First-principles data

tetragonal ThOTe in P4/nmm by r2SCAN, on the structure from r2SCAN -> high-frequency dielectric constant calculated with r2SCAN 8.16